## AgAlS2 (C2/c)
DFT-r2SCAN results
mean distance between the silver site and the 6 closest atoms: 2.779 Å

## CsAgSn2O3 (C2)
DFT-r2SCAN results
mean distance between the silver site and the 6 closest atoms: 2.760 Å